DFT results

1. gaseous In(NHMe)3: PBE0-D3(BJ) dipole moment μ 1.57 D, E_HOMO -6.03 eV, theoretical ε_LUMO − ε_HOMO 5.15 eV, ZPE correction to the electronic energy 420.0 kJ/mol, standard molar entropy at 298 K 460 J/(mol K), ω of the strongest IR band (harmonic) 2980 cm^-1